{"compound": "tetragonal Mg2PdBi", "space_group": "P4/mmm", "system": "(1 1 0) surface, 9.3 Å thick film", "method": "r²SCAN", "γ_surf [J/m^2]": 0.66}
{"compound": "monoclinic HfZr2TiN4", "space_group": "C2/m", "system": "(0 1 0) surface, 4.7 Å thick film", "method": "PBEsol", "γ_surf [J/m^2]": 3.00}
{"compound": "tetragonal Sc2PtSn", "space_group": "P4/mmm", "system": "(1 1 0) surface, 4.6 Å thick film", "method": "r²SCAN", "γ_surf [J/m^2]": 1.00}
{"compound": "RbNa2Bi", "space_group": "Fm-3m", "system": "(110) surface, 16.9 Å film", "method": "r²SCAN", "γ_surf [J/m^2]": 0.30}